Computed values

AgInSe2 (R-3m)
functional: r2SCAN
ΔEf: -0.47 eV/atom
observed: AgInSe2 (I-42d): formation enthalpy -241.8 kJ/mol

Pb3SnS4 (Pmma)
functional: PBEsol
ΔEf: -0.53 eV/atom

SrTaH₇ (P2₁/m), at 12 GPa
functional: HSE06
volume per atom: 8.3 Å³ per atom

paraguanajuatite (Bi₂Se₃), +0.5% uniaxial deformation along [112̄0]
functional: HSE06+D3
calculated lowest direct band-gap energy E_dir: 0.905 eV
strain energy: 0.158 meV per atom
uniaxial stress σ (positive in tension): 0.330 GPa
observed: unstrained Bi2Se3 (tetradymite type, R-3m): band gap 0.28 eV

AlB2-type HfB2 (P6/mmm), +2% uniaxial strain along [0001]
functional: PBEsol
remark: without LO-TO splitting
highest optical phonon frequency at Γ: 835 cm-1

Ta₆NbMo₅ (Immm)
functional: r2SCAN
DOS within ~0.4 eV of EF: 0.854 states/eV per atom
Hill shear modulus: 55.42 GPa
E_VRH: 153.8 GPa
VRH Poisson's ratio: 0.388
longitudinal wave velocity of the polycrystalline aggregate: 4.714 km s⁻¹
isotropic aggregate VS: 2.017 km s⁻¹

KAg₃CdC₆N₆ (P312), +0.5% biaxial strain parallel to (0001)
functional: PBEsol
hole eff. mass (directional harmonic avg.): 0.820 m_e
strain energy: -0.031 meV per atom
half-trace of the in-plane stress tensor (compression negative): 0.062 GPa

Nb₃AsS₆ (P2₁/m)
functional: rev-vdW-DF2
ρ: 4.994 g cm⁻³
average nearest-neighbour interatomic distance: 2.443 Å
unit-cell edge length a: 10.33 Å
lattice constant b: 3.376 Å
c lattice constant: 10.96 Å
∠(a, c) of the conventional cell: 108.2 degrees